Calculated properties

gaseous BMe(OtBu), name: (tert-butoxo)(methyl)boron; binary-encounter-Bethe (BEB) theory on Hartree-Fock orbitals with an ωB97M-V threshold (remark: not checked against measurements); total electron-impact ionization cross section at 50 eV: 15.3 Å²; total electron-impact ionization cross section at 70 eV: 16.5 Å²; total electron-impact ionization cross section at 100 eV: 16.2 Å²; total electron-impact ionization cross section at 200 eV: 13.0 Å²; total electron-impact ionization cross section at 500 eV: 7.65 Å²; total electron-impact ionization cross section at 1000 eV: 4.65 Å²
gaseous MoMe5, name: pentamethylmolybdenum; binary-encounter-Bethe (BEB) theory on Hartree-Fock orbitals with an ωB97M-V threshold (remark: not checked against measurements; Hartree-Fock's electronic state may differ from DFT's); total electron-impact ionization cross section at 50 eV: 19.7 Å²; total electron-impact ionization cross section at 70 eV: 20.7 Å²; total electron-impact ionization cross section at 100 eV: 20.1 Å²; total electron-impact ionization cross section at 200 eV: 15.8 Å²; total electron-impact ionization cross section at 500 eV: 9.19 Å²; total electron-impact ionization cross section at 1000 eV: 5.55 Å²
gaseous BCl2(AsH3), name: (arsine)dichloroboron; binary-encounter-Bethe (BEB) theory on Hartree-Fock orbitals with an ωB97M-V threshold (remark: not checked against measurements); total electron-impact ionization cross section at 50 eV: 13.1 Å²; total electron-impact ionization cross section at 70 eV: 13.4 Å²; total electron-impact ionization cross section at 100 eV: 12.7 Å²; total electron-impact ionization cross section at 200 eV: 9.57 Å²; total electron-impact ionization cross section at 500 eV: 5.39 Å²; total electron-impact ionization cross section at 1000 eV: 3.21 Å²
gaseous LaCp, name: (cyclopentadienyl)lanthanum; binary-encounter-Bethe (BEB) theory on Hartree-Fock orbitals with an ωB97M-V threshold (remark: not checked against measurements; its ionization threshold is unsure; Hartree-Fock's electronic state may differ from DFT's; a ground state's spin is unsure; spin-contaminated); total electron-impact ionization cross section at 50 eV: 19.5 Å²; total electron-impact ionization cross section at 70 eV: 19.3 Å²; total electron-impact ionization cross section at 100 eV: 17.9 Å²; total electron-impact ionization cross section at 200 eV: 13.4 Å²; total electron-impact ionization cross section at 500 eV: 7.58 Å²; total electron-impact ionization cross section at 1000 eV: 4.53 Å²
gaseous V(OiPr), name: isopropoxovanadium; binary-encounter-Bethe (BEB) theory on Hartree-Fock orbitals with an ωB97M-V threshold (remark: not checked against measurements; Hartree-Fock's electronic state may differ from DFT's); total electron-impact ionization cross section at 50 eV: 12.6 Å²; total electron-impact ionization cross section at 70 eV: 13.4 Å²; total electron-impact ionization cross section at 100 eV: 13.1 Å²; total electron-impact ionization cross section at 200 eV: 10.6 Å²; total electron-impact ionization cross section at 500 eV: 6.39 Å²; total electron-impact ionization cross section at 1000 eV: 3.92 Å²
gaseous P(NMe2)2, name: bis(dimethylamido)phosphorus; binary-encounter-Bethe (BEB) theory on Hartree-Fock orbitals with an ωB97M-V threshold (remark: not checked against measurements); total electron-impact ionization cross section at 50 eV: 18.0 Å²; total electron-impact ionization cross section at 70 eV: 19.0 Å²; total electron-impact ionization cross section at 100 eV: 18.4 Å²; total electron-impact ionization cross section at 200 eV: 14.5 Å²; total electron-impact ionization cross section at 500 eV: 8.46 Å²; total electron-impact ionization cross section at 1000 eV: 5.11 Å²
gaseous SiF, name: fluorosilylidyne radical; binary-encounter-Bethe (BEB) theory on Hartree-Fock orbitals with an ωB97M-V threshold (remark: not checked against measurements); total electron-impact ionization cross section at 50 eV: 4.41 Å²; total electron-impact ionization cross section at 70 eV: 4.51 Å²; total electron-impact ionization cross section at 100 eV: 4.30 Å²; total electron-impact ionization cross section at 200 eV: 3.38 Å²; total electron-impact ionization cross section at 500 eV: 2.00 Å²; total electron-impact ionization cross section at 1000 eV: 1.22 Å²
gaseous SnH2(NMe2), name: (dimethylamido)dihydridotin; binary-encounter-Bethe (BEB) theory on Hartree-Fock orbitals with an ωB97M-V threshold (remark: not checked against measurements; its ionization threshold is unsure); total electron-impact ionization cross section at 50 eV: 12.3 Å²; total electron-impact ionization cross section at 70 eV: 12.7 Å²; total electron-impact ionization cross section at 100 eV: 12.1 Å²; total electron-impact ionization cross section at 200 eV: 9.27 Å²; total electron-impact ionization cross section at 500 eV: 5.30 Å²; total electron-impact ionization cross section at 1000 eV: 3.18 Å²